DFT results

Formula; Case; Functional; Remark; Result
amorphous HfO2 surface with an OH density of 6.7 nm⁻²; reaction O-H* + LaCp3 → O-La(C5H5)2* + CpH (LaCp3 = tris(cyclopentadienyl)lanthanum), at a gas pressure of 10 Pa, in a 1.19 nm² simulation cell; transition-state theory on HSE06-D3(BJ)//r²SCAN+rVV10; "r2SCAN+rVV10 missed its lab check on sticking probabilities; one patch of a glass that a learned potential made"; "log10 of the net turnover frequency in s⁻¹ at 150 °C, neglecting competing reactions 4.1; log10 of the net turnover frequency in s⁻¹ at 250 °C, neglecting competing reactions 4.1; log10 of the net turnover frequency in s⁻¹ at 350 °C, neglecting competing reactions 4.1; log10 of the net turnover frequency in s⁻¹ at 450 °C, neglecting competing reactions 4.0"
clean TiN(100) surface; "reaction [C9H15N2]* + Ru(tmm)(CO)3 → [C9H15N2]Ru(tmm)(CO)2* + CO (Ru(tmm)(CO)3 = tricarbonyl(trimethylenemethane)ruthenium) at a full inhibitor layer of 1,3-diisopropylimidazol-2-ylidene (bound by IiPr → C9H15N2* + ½ H2; 1.7 per nm²), at a gas pressure of 10 Pa, in a 1.78 nm² simulation cell"; transition-state theory on rev-vdW-DF2//r²SCAN+rVV10; "not checked against measurements; from a constrained structure, not a true saddle; its electronic state is in doubt; the final products' energy is unknown; with estimated vibrations"; "log10 of the net turnover frequency in s⁻¹ at 150 °C, neglecting competing reactions -49.1; log10 of the net turnover frequency in s⁻¹ at 250 °C, neglecting competing reactions -40.2; log10 of the net turnover frequency in s⁻¹ at 350 °C, neglecting competing reactions -34.1"
amorphous Si3N4, surface groups: 4.3 NH2/nm² + 4.3 NH/nm²; reaction NH2* + OctPO3H2 → C8H18O3P* + NH3 (OctPO3H2 = octylphosphonic acid), at a gas pressure of 10 Pa, in a 2.33 nm² simulation cell; transition-state theory on rev-vdW-DF2//r²SCAN+rVV10; "this method missed its lab check on sticking probabilities; its edge-sharing tetrahedra may be unusually reactive; one patch of a glass that a learned potential made; other bonds change too; the slab has a lower form"; "log10 of the net turnover frequency in s⁻¹ at 150 °C, neglecting competing reactions 3.3; log10 of the net turnover frequency in s⁻¹ at 250 °C, neglecting competing reactions 3.6; log10 of the net turnover frequency in s⁻¹ at 350 °C, neglecting competing reactions 2.1; log10 of the net turnover frequency in s⁻¹ at 450 °C, neglecting competing reactions 1.0"
Si(100)-(2×1), with one NH2 and one H on each dimer, and every NH2 on the same side of the row; reaction Si-H* + HfCl4 → Si-HfCl3* + HCl, 1.18 nm² cell, gas at 10 Pa; transition-state theory on ωB97M-V//r²SCAN+rVV10; "r2SCAN+rVV10 missed its lab check on sticking probabilities; with estimated vibrations"; "log10 of the net turnover frequency in s⁻¹ at 150 °C, neglecting competing reactions -16.7; log10 of the net turnover frequency in s⁻¹ at 250 °C, neglecting competing reactions -10.8; log10 of the net turnover frequency in s⁻¹ at 350 °C, neglecting competing reactions -6.7; log10 of the net turnover frequency in s⁻¹ at 450 °C, neglecting competing reactions -4.7"
hydroxylated hexagonal La2O3(0001), with 10.0 OH per nm²; reaction O-H* + Ru(EtCp)2 → O-Ru(EtCp)* + EtCpH (Ru(EtCp)2 = bis(ethylcyclopentadienyl)ruthenium), 1.20 nm² cell, gas at 10 Pa; transition-state theory on ωB97M-V//r²SCAN+rVV10; "r2SCAN+rVV10 missed its lab check on sticking probabilities; the slab has a lower form; the surface has many forms, and lower ones may exist"; "log10 of the net turnover frequency in s⁻¹ at 150 °C, neglecting competing reactions -22.6; log10 of the net turnover frequency in s⁻¹ at 250 °C, neglecting competing reactions -18.6; log10 of the net turnover frequency in s⁻¹ at 350 °C, neglecting competing reactions -15.8; log10 of the net turnover frequency in s⁻¹ at 450 °C, neglecting competing reactions -13.8"
amorphous SiO2 surface with an OH density of 4.1 nm⁻²; "reaction [C7H5O2]* + Ru(tmm)(CO)3 → [C7H5O2]Ru(tmm)(CO)2* + CO (Ru(tmm)(CO)3 = tricarbonyl(trimethylenemethane)ruthenium) at a full inhibitor layer of benzoic acid (bound by PhCOOH + OH* → C7H5O2* + H2O; 3.4 per nm²), less one molecule per cell,, at a gas pressure of 10 Pa, in a 1.45 nm² simulation cell"; transition-state theory on optB88-vdW//r²SCAN+rVV10; "not checked against measurements; an unconfirmed saddle; one patch of a glass that a learned potential made; the slab has a lower form; with estimated vibrations"; "log10 of the net turnover frequency in s⁻¹ at 150 °C, neglecting competing reactions -7.9; log10 of the net turnover frequency in s⁻¹ at 250 °C, neglecting competing reactions -6.3; log10 of the net turnover frequency in s⁻¹ at 350 °C, neglecting competing reactions -5.2"
wurtzite CoO(0001) with 5.7 bridging OH per nm² (a model of cobalt's native oxide); "reaction MoCl5 → MoCl4* + Cl* at a full inhibitor layer of 3-hexyne (bound by hexyne + H* → C6H11*; 2.8 per nm²), 1.40 nm² cell, gas at 10 Pa"; transition-state theory on r²SCAN+rVV10; "not checked against measurements; from a constrained structure, not a true saddle; its electronic state is in doubt; the adsorbed precursor is ionized, so this holds only at about one per cell; the product can fall back, so it assumes a further step that takes 1 s; with estimated vibrations"; "log10 of the net turnover frequency in s⁻¹ at 250 °C, neglecting competing reactions -4.7; log10 of the net turnover frequency in s⁻¹ at 400 °C, neglecting competing reactions -6.5; log10 of the net turnover frequency in s⁻¹ at 550 °C, neglecting competing reactions -7.7"
amorphous Al2O3 with 7.2 OH per nm²; "reaction O-H* + MoO2Cl2 → O-MoO2Cl* + HCl at a full inhibitor layer of trimethoxy(phenyl)silane (bound by SiPh(OMe)3 + H* → SiC8H11O2* + CH4O; 1.8 per nm²), 1.11 nm² cell, gas at 10 Pa"; transition-state theory on r²SCAN+rVV10; "not checked against measurements; one patch of a glass that a learned potential made; the slab has a lower form; with estimated vibrations"; "log10 of the net turnover frequency in s⁻¹ at 250 °C, neglecting competing reactions -1.9; log10 of the net turnover frequency in s⁻¹ at 400 °C, neglecting competing reactions -1.8; log10 of the net turnover frequency in s⁻¹ at 550 °C, neglecting competing reactions -1.7"
clean (111) surface of copper; "reaction [C6H6N]* + AlEt3 → Et* + [C6H6N]AlEt2 (AlEt3 = triethylaluminium) at a full inhibitor layer of aniline (bound by aniline → C6H6N* + ½ H2; 5.4 per nm²), less one molecule per cell,, at a gas pressure of 10 Pa, in a 1.48 nm² simulation cell"; transition-state theory on rev-vdW-DF2//r²SCAN+rVV10; "not checked against measurements; a lower path may exist; from a constrained structure, not a true saddle; the final products' energy is unknown; with estimated vibrations"; "log10 of the net turnover frequency in s⁻¹ at 150 °C, neglecting competing reactions -26.3; log10 of the net turnover frequency in s⁻¹ at 250 °C, neglecting competing reactions -21.6; log10 of the net turnover frequency in s⁻¹ at 350 °C, neglecting competing reactions -18.4"
clean (0001) surface of ruthenium; "reaction [C2H3O2]* + Ru(acac)2(CO)2 → [C2H3O2]Ru(acac)2(CO)* + CO (Ru(acac)2(CO)2 = bis(acetylacetonato)dicarbonylruthenium) at a full inhibitor layer of acetic acid (bound by AcOH → C2H3O2* + ½ H2; 7.6 per nm²), at a gas pressure of 10 Pa, in a 1.57 nm² simulation cell"; transition-state theory on r²SCAN+rVV10; "not checked against measurements; a higher saddle may lie on the way; from a constrained structure, not a true saddle; with estimated vibrations"; "log10 of the net turnover frequency in s⁻¹ at 150 °C, neglecting competing reactions -30.4; log10 of the net turnover frequency in s⁻¹ at 250 °C, neglecting competing reactions -25.3; log10 of the net turnover frequency in s⁻¹ at 350 °C, neglecting competing reactions -21.8"
bare W(110); "reaction HfCl4 → HfCl3* + Cl* at a full inhibitor layer of octylphosphonic acid (bound by OctPO3H2 → PC8H18O3* + ½ H2; 5.4 per nm²), 1.48 nm² cell, gas at 10 Pa"; transition-state theory on optB88-vdW//r²SCAN+rVV10; "not checked against measurements; a higher saddle may lie on the way; from a constrained structure, not a true saddle; includes a rearrangement of the surface; other bonds change too; the inhibitors move aside, over an unknown barrier; with estimated vibrations"; "log10 of the net turnover frequency in s⁻¹ at 150 °C, neglecting competing reactions -25.2; log10 of the net turnover frequency in s⁻¹ at 250 °C, neglecting competing reactions -20.7; log10 of the net turnover frequency in s⁻¹ at 350 °C, neglecting competing reactions -17.5"
clean (110) surface of tantalum; "reaction MoCl5 → MoCl4* + Cl* at a full inhibitor layer of aniline (bound by aniline → C6H6N* + ½ H2; 2.4 per nm²), less one molecule per cell,, at a gas pressure of 10 Pa, in a 1.23 nm² simulation cell"; transition-state theory on optB88-vdW//r²SCAN+rVV10; "not checked against measurements; its electronic state is in doubt; the product can fall back, so it assumes a further step that takes 1 s; with estimated vibrations"; "log10 of the net turnover frequency in s⁻¹ at 250 °C, neglecting competing reactions -2.0; log10 of the net turnover frequency in s⁻¹ at 400 °C, neglecting competing reactions -1.6; log10 of the net turnover frequency in s⁻¹ at 550 °C, neglecting competing reactions -1.3"
NiSi(010) (bare, space group Pnma, shortest axis b); "reaction MoO2Cl2 → MoOCl2* + O* at a full inhibitor layer of butanethiol (bound by BuSH → C4H9S* + H*; 4.4 per nm²), less one molecule per cell,, at a gas pressure of 10 Pa, in a 1.13 nm² simulation cell"; transition-state theory on optB88-vdW//r²SCAN+rVV10; "not checked against measurements; from a constrained structure, not a true saddle; the rate leaves out the wait in a deeper state, so may be far too fast; the reference layer relaxed to a lower form; the slab has a lower form; the top may be a constrained point on the way into the layer; with estimated vibrations"; "log10 of the net turnover frequency in s⁻¹ at 250 °C, neglecting competing reactions 1.8; log10 of the net turnover frequency in s⁻¹ at 400 °C, neglecting competing reactions 0.3; log10 of the net turnover frequency in s⁻¹ at 550 °C, neglecting competing reactions -2.3"
clean (0001) surface of cobalt; reaction Si(nPr)(OMe)3 → Si(nPr)(OMe)2* + OMe* (Si(nPr)(OMe)3 = trimethoxy(propyl)silane), at a gas pressure of 10 Pa, in a 1.47 nm² simulation cell; transition-state theory on r²SCAN+rVV10; "this method missed its lab check on sticking probabilities; a higher saddle may lie on the way; a lower path may exist; the product can fall back, so it assumes a further step that takes 1 s"; "log10 of the net turnover frequency in s⁻¹ at 150 °C, neglecting competing reactions 0.8; log10 of the net turnover frequency in s⁻¹ at 250 °C, neglecting competing reactions -1.3; log10 of the net turnover frequency in s⁻¹ at 350 °C, neglecting competing reactions -3.6; log10 of the net turnover frequency in s⁻¹ at 450 °C, neglecting competing reactions -5.3"
Si0.5Ge0.5(100)-(2×1):H (1 H per dimer atom); reaction Si-H* + RuO4 → Si-(RuO4·H)*, at a gas pressure of 10 Pa, in a 1.22 nm² simulation cell; transition-state theory on optB88-vdW//r²SCAN+rVV10; "r2SCAN+rVV10 missed its lab check on sticking probabilities; a lower, reacted state exists; one random arrangement of the alloy"; "log10 of the net turnover frequency in s⁻¹ at 150 °C, neglecting competing reactions 4.3; log10 of the net turnover frequency in s⁻¹ at 250 °C, neglecting competing reactions 4.2; log10 of the net turnover frequency in s⁻¹ at 350 °C, neglecting competing reactions 4.1; log10 of the net turnover frequency in s⁻¹ at 450 °C, neglecting competing reactions 3.9"
clean (110) surface of molybdenum; "reaction [O]* + Mo(cht)(CO)3 → [O]Mo(cht)(CO)2* + CO (Mo(cht)(CO)3 = tricarbonyl(cycloheptatriene)molybdenum) at a full inhibitor layer of acetic acid (bound by AcOH → C2H3O* + O* + ½ H2; 3.9 per nm²), at a gas pressure of 10 Pa, in a 1.54 nm² simulation cell"; transition-state theory on rev-vdW-DF2//r²SCAN+rVV10; "not checked against measurements; a spectator ligand has slipped on or left its metal; from a constrained structure, not a true saddle; with estimated vibrations"; "log10 of the net turnover frequency in s⁻¹ at 150 °C, neglecting competing reactions -12.9; log10 of the net turnover frequency in s⁻¹ at 250 °C, neglecting competing reactions -10.5; log10 of the net turnover frequency in s⁻¹ at 350 °C, neglecting competing reactions -9.3"
amorphous MoO3 with 4.1 OH per nm² (a model of molybdenum's native oxide); "reaction O-H* + Ru(EtCp)2 → O-Ru(EtCp)* + EtCpH (Ru(EtCp)2 = bis(ethylcyclopentadienyl)ruthenium) at a full inhibitor layer of aniline (bound by aniline + OH* → C6H6N* + H2O; 2.7 per nm²), less one molecule per cell,, 1.46 nm² cell, gas at 10 Pa"; transition-state theory on r²SCAN+rVV10; "not checked against measurements; an unconfirmed saddle; one patch of a glass that a learned potential made; with estimated vibrations"; "log10 of the net turnover frequency in s⁻¹ at 150 °C, neglecting competing reactions -10.2; log10 of the net turnover frequency in s⁻¹ at 250 °C, neglecting competing reactions -7.3; log10 of the net turnover frequency in s⁻¹ at 350 °C, neglecting competing reactions -5.4"